Computed values

Within LDA, ordered NbMoSe₂.₅Te₁.₅ (Pm) (-1.6% uniaxial strain along [001]) is found to have a density of electronic states g(E) within roughly 0.4 eV on either side of the Fermi level of 0.423 states/eV per atom.

Ti₇SiC₈ (P3m1) was studied in optB88-vdW, where its density of electronic states g(E) within roughly 0.4 eV on either side of the Fermi level equals 0.487 states/eV per atom.